Simulation summary

* TiMnSb in Pnma: DFT-r2SCAN average spin moment per Mn atom including induced moments 2.02 Bohr magnetons